{"formula": "Si-Si bond scission by HF(aq) in Si(GeH₃)(SiH₃)(OH)-SiH₃ (a molecular model of SiGe)", "case": "1 M etchant, 3 more waters treated explicitly, associative channel", "xc": "ωB97M-V/SMD//B3LYP-D4", "remark": "this method missed its lab check; the change with temperature is unreliable", "free energy of activation ΔG_act (80 °C, max. rise from reactants or any prior minimum) [kJ mol⁻¹]": 99.9, "log₁₀(k_TST/s⁻¹) per bond (80 °C, [etchant] = 1 M)": -1.9}
{"formula": "aqueous-phase scission of the gallium–arsenic bond in Ga(OH)₂(H₂O)-AsH₂ (a molecular model for GaAs) by HF", "case": "3 extra explicit H2O, [etchant] = 1 M, incoming ligand coordinates to the metal first", "xc": "ωB97M-V/SMD//B3LYP-D4", "remark": "this method missed its lab check; the change with temperature is unreliable; the metal has fewer neighbors than in many solids, so may react far more easily than its film; the metal may hold too few waters; ωB97M-V's barriers on metals are below measured ones", "free energy of activation ΔG_act (80 °C, max. rise from reactants or any prior minimum) [kJ mol⁻¹]": 81.8, "log₁₀(k_TST/s⁻¹) per bond (80 °C, [etchant] = 1 M)": 0.8}
{"formula": "cleavage of the Si–Ge bond by aqueous NH₂O⁻ in the SiH₂(GeH₃)-GeH₃ cluster model of SiGe", "case": "1 M etchant, 3 more waters treated explicitly, associative channel", "xc": "ωB97M-V/SMD//B3LYP-D4", "remark": "this method missed its lab check; the change with temperature is unreliable; ωB97M-V's barriers for Ge and SiGe are far above those from measured etch rates", "free energy of activation ΔG_act (80 °C, max. rise from reactants or any prior minimum) [kJ mol⁻¹]": 62.7, "log₁₀(k_TST/s⁻¹) per bond (80 °C, [etchant] = 1 M)": 3.6}
{"formula": "the aqueous cleavage of the Si-O bond of SiF3-OSi(OH)3 (a cluster model of SiO2) by H3PO4", "case": "3 further explicit waters, etchant at 1 mol/L, associative path", "xc": "ωB97M-V/SMD//B3LYP-D4", "remark": "this method missed its lab check; the change with temperature is unreliable", "free energy of activation ΔG_act (80 °C, max. rise from reactants or any prior minimum) [kJ mol⁻¹]": 54.4, "log₁₀(k_TST/s⁻¹) per bond (80 °C, [etchant] = 1 M)": 4.8, "free energy of activation ΔG_act (160 °C, max. rise from reactants or any prior minimum) [kJ mol⁻¹]": 74.3, "log₁₀(k_TST/s⁻¹) per bond (160 °C, [etchant] = 1 M)": 4.0}
{"formula": "aqueous-phase H₂O₂ oxidation of the Ge-H bond in the GeH(GeH₃)₂-H cluster model of Ge", "case": "2 additional explicit water molecules, 1 M etchant, single-step oxidation", "xc": "ωB97M-V/SMD//B3LYP-D4", "remark": "this method missed its lab check; the change with temperature is unreliable; B3LYP-D4 and ωB97M-V disagree, so the saddle may be misplaced; probably too high, as this functional overestimates saddles with a long O-O bond; ωB97M-V's barriers for Ge and SiGe are far above those from measured etch rates", "free energy of activation ΔG_act (80 °C, max. rise from reactants or any prior minimum) [kJ mol⁻¹]": 168.1, "log₁₀(k_TST/s⁻¹) per bond (80 °C, [etchant] = 1 M)": -12.0}
{"formula": "aqueous oxidation of the Si-Si bond of Si(OSiH3)(SiH3)2-SiH3 (a cluster model of silicon under its native oxide) by H2O2", "case": "1 M etchant, +3 explicit H2O, multi-step oxidation", "xc": "ωB97M-V/SMD//B3LYP-D4", "remark": "this method missed its lab check; the change with temperature is unreliable", "free energy of activation ΔG_act (80 °C, max. rise from reactants or any prior minimum) [kJ mol⁻¹]": 121.4, "log₁₀(k_TST/s⁻¹) per bond (80 °C, [etchant] = 1 M)": -5.1}
{"formula": "aqueous cleavage of the As-O bond of As(OH)2-OAs(OH)2 (a cluster model of the native oxide of a III-V compound of As) by water", "case": "associative route in pure H₂O, 3 explicit waters in addition to the reactants", "xc": "ωB97M-V/SMD//B3LYP-D4", "remark": "this method missed its lab check; the change with temperature is unreliable", "free energy of activation ΔG_act (80 °C, max. rise from reactants or any prior minimum) [kJ mol⁻¹]": 90.9, "log10 of the pseudo-first-order Eyring rate constant per bond in s⁻¹ at 80 °C in pure water": -0.6, "free energy of activation ΔG_act (160 °C, max. rise from reactants or any prior minimum) [kJ mol⁻¹]": 103.0, "log10 of the pseudo-first-order Eyring rate constant per bond in s⁻¹ at 160 °C in pure water": 0.5}
{"formula": "Zn-O bond-breaking step in the etching of In, Ga, Zn or Sn oxide (e.g. IGZO or ITO, modeled by the Zn(OH)(H₂O)₂-OSn(OH)₃ cluster) by aqueous OH⁻", "case": "hydrolysis reaction, 3 additional explicit waters, etchant concentration 1 mol/L", "xc": "ωB97M-V/SMD//B3LYP-D4", "remark": "this method missed its lab check; the change with temperature is unreliable; the metal has fewer neighbors than in many solids, so may react far more easily than its film; the metal may hold too few waters; ωB97M-V's barriers on metals are below measured ones; forms with a further bridge, which can be much lower, were left out", "free energy of activation ΔG_act (80 °C, max. rise from reactants or any prior minimum) [kJ mol⁻¹]": 60.8, "log₁₀(k_TST/s⁻¹) per bond (80 °C, [etchant] = 1 M)": 3.9}
{"formula": "Si-N bond scission by aqueous H₃PO₄ in Si(NHSiH₃)₂(NH₂)-NHSiH₃ (a model cluster for Si3N4)", "case": "1 M etchant, 3 more waters treated explicitly, associative channel", "xc": "ωB97M-V/SMD//B3LYP-D4", "remark": "this method missed its lab check; the change with temperature is unreliable; ωB97M-V's Si-N barriers are far below those from measured etch rates", "free energy of activation ΔG_act (80 °C, max. rise from reactants or any prior minimum) [kJ mol⁻¹]": 32.0, "log₁₀(k_TST/s⁻¹) per bond (80 °C, [etchant] = 1 M)": 8.1, "free energy of activation ΔG_act (160 °C, max. rise from reactants or any prior minimum) [kJ mol⁻¹]": 50.1, "log₁₀(k_TST/s⁻¹) per bond (160 °C, [etchant] = 1 M)": 6.9}
{"formula": "Si–N scission of a water-solvated silicon nitride cluster (SiF₃-NH₂) by HF in combination with the H₃O⁺ cation", "case": "3 additional explicit water molecules, 1 M preassociated etchant, associative pathway", "xc": "ωB97M-V/SMD//B3LYP-D4", "remark": "this method missed its lab check; the change with temperature is unreliable; ωB97M-V's Si-N barriers are far below those from measured etch rates", "free energy of activation ΔG_act (80 °C, max. rise from reactants or any prior minimum) [kJ mol⁻¹]": 72.8, "log10(k_Eyring/s⁻¹) per bond at 80 °C with 1 mol/L pre-associated etchant": 2.1}
{"formula": "Si-O bond breaking by acid hydrolysis (H₃O⁺, aqueous) in the Si(CH₃)₂(OH)-OSiH₃ cluster model of a low-dielectric-constant organosilicate", "case": "1 M etchant, 3 more waters treated explicitly, associative channel", "xc": "ωB97M-V/SMD//B3LYP-D4", "remark": "this method missed its lab check; the change with temperature is unreliable; probably too high, as the hydronium must stay beside the bond", "free energy of activation ΔG_act (80 °C, max. rise from reactants or any prior minimum) [kJ mol⁻¹]": 111.5, "log₁₀(k_TST/s⁻¹) per bond (80 °C, [etchant] = 1 M)": -3.6, "free energy of activation ΔG_act (160 °C, max. rise from reactants or any prior minimum) [kJ mol⁻¹]": 127.6, "log₁₀(k_TST/s⁻¹) per bond (160 °C, [etchant] = 1 M)": -2.4}
{"formula": "aqueous cleavage of the Si-O bond of Si(CH3)3-OSi(OH)3 (a cluster model of a silylated oxide or low-k film) by OH⁻ with N(CH3)4⁺", "case": "3 additional explicit water molecules, 1 M preassociated etchant, associative pathway", "xc": "ωB97M-V/SMD//B3LYP-D4", "remark": "this method missed its lab check; the change with temperature is unreliable", "free energy of activation ΔG_act (80 °C, max. rise from reactants or any prior minimum) [kJ mol⁻¹]": 84.0, "log10(k_Eyring/s⁻¹) per bond at 80 °C with 1 mol/L pre-associated etchant": 0.4}